When YScAg4 (C2/m, #12) (+1.5% biaxial strain in the (010) plane) is calculated with r²SCAN, the longest Y–X distance (X = first-shell neighbor) is 3.056 angstrom and the (010) out-of-plane strain is -1.805 %.
When orthorhombic tridymite (SiO2) (C2221, #20) (+2% biaxial strain in the (100) plane) is calculated with PBEsol, the minimum optical phonon frequency ω_min at the Γ point (imaginary modes negative) is 11.13 cm^-1.
We ran r²SCAN on BaAu2P4 (Fddd) (+1% biaxial strain in the (010) plane) and found that its E_strain is 0.757 meV/atom and its half-trace of the in-plane stress tensor (compression negative) is 0.525 GPa.
When CaGa3 (Pm-3m, #221) is calculated with LDA, the minimum optical phonon frequency ω_min at the Γ point (imaginary modes negative) is 82.11 cm^-1.
When ZrVCSi (P-3m1, #164) is calculated with WC, the electronic density of states near the Fermi level (within about 0.2 eV) is 0.432 states/eV per atom.
When VSe2 (R3m, #160) (at 2 GPa) is calculated with MGGAC, the largest atomic spin magnetic moment is 1.142 μB.
We ran r2SCAN+SOC on Mg4STe3 (R3m) and found that its hole conductivity effective mass (directional harmonic mean) is 0.462 mₑ.
We ran r²SCAN on Pb2SnSTe2 (P3m1) (remark: without LO-TO splitting) and found that its highest phonon wavenumber at q = 0 (without LO–TO splitting) is 178 cm^-1.
When Ca2Al3GaTe8 (Pm, #6) is calculated with PBEsol, the electron effective mass m* is 0.28 mₑ.
When Mn4CoPd (P4/mmm, #123) is calculated with r²SCAN (remark: doubtful: it relaxed to a cell whose proportions differ from the given one's by over 8%), the magnetic moment is 3.03 μB per atom.
When MgVSi (P4/nmm, #129) (at 4 GPa) is calculated with HSE12s+SOC, the volume is 15.4 Å³ per atom.
We ran r2SCAN+SOC on Zn2CuAl (Cmmm, #65) and found that its volume is 13.8 Å³ per atom.
When BiGa2Al3As6 (P3m1) is calculated with LDA (remark: without LO-TO splitting), the highest phonon wavenumber at q = 0 (without LO–TO splitting) is 361 cm^-1.
When Pb3Mg2S5 (R-3m, #166) is calculated with PBEsol, the electron effective mass m* is 0.30 mₑ.
When MgTi2Zn (P4mm, #99) is calculated with r²SCAN, the ρ_0λ within the basal plane is 14.48 10⁻¹⁶ Ω m².
We ran OFR2 on InPSnS (R3m, #160) and found that its electronic density of states near the Fermi level (within about 0.2 eV) is 0.169 states/eV per atom and its Fermi velocity averaged over the Fermi surface is 4.883 10⁵ m/s.
We ran MACE-MPA-0 (machine-learned potential) on InGa3BP5 (R3m, #160) and found that its volume is 20.1 Å³ per atom.
We ran GFN1-xTB (tight binding) on V4C3 (Cmmm) and found that its volume is 9.7 Å³ per atom.
We ran PBEsol+SOC on SrHfCoAs2 (I-4m2) and found that its electronic density of states near the Fermi level (within about 0.2 eV) is 0.458 states/eV per atom, its largest atomic spin magnetic moment is 1.109 μB and its maximum absolute local orbital moment is 0.097 μB.
When CdZnSSe (Pm, #6) is calculated with PET-OMAD-S (machine-learned potential), the formation energy is -0.65 eV/atom.
We ran HSE06 on HfNb5 (Cmmm) (at 7.5 GPa) and found that its electronic density of states near the Fermi level (within about 0.2 eV) is 0.991 states/eV per atom.
When CaSc2TiO6 (R-3, #148) (on the lattice of CaSc2HfO6) is calculated with BLYP, the theoretical minimum vertical band gap is 3.229 eV.
When Sr2Mg2PdPtSi4 (C222, #21) (+2.25% biaxial strain in the (100) plane) is calculated with PBEsol (remark: without LO-TO splitting), the highest phonon wavenumber at q = 0 (without LO–TO splitting) is 371 cm^-1.
We ran LDA on CaMgIn2 (Fm-3m, #225) and found that its formation energy is -0.40 eV/atom.